{"formula": "single molybdenum atom adsorbed on the Si-terminated (101) facet of C11b-structured MoSi2", "case": "unreconstructed, termination with the lowest surface energy", "xc": "RPBE + transition-state theory with r2SCAN vibrations", "remark": "the same calculation in r2SCAN missed its lab check on pure metals' adatoms; a lower path may exist; this ideal face wouldn't be stable in equilibrium; may not be converged with the cell's size", "log10 [δ_sD_s (cm³/s)] across [010], 100 °C, stoichiometric compound": -55.2, "log10 [δ_sD_s (cm³/s)] across [010], 300 °C, stoichiometric compound": -38.8, "log10 [δ_sD_s (cm³/s)] across [010], 400 °C, stoichiometric compound": -34.2}
{"formula": "W vacancy at the Si-terminated C11b WSi2(112) surface", "case": "most stable rearrangement of the surface atoms found with 1×1 periodicity", "xc": "RPBE + transition-state theory with r2SCAN vibrations", "remark": "the same calculation in r2SCAN missed its lab check on pure metals' adatoms; its lowest form is Si vacancy plus W vacancy plus Si adatom; a lower path may exist; may depend on the cell's size; this form of the face wouldn't be stable in equilibrium; may not be converged with the cell's size; an unusually large prefactor, for which the harmonic approximation is untested", "log10 [δ_sD_s (cm³/s)] across [11-1], 100 °C, stoichiometric compound": -74.4, "log10 [δ_sD_s (cm³/s)] across [11-1], 300 °C, stoichiometric compound": -50.5, "log10 [δ_sD_s (cm³/s)] across [11-1], 400 °C, stoichiometric compound": -43.9}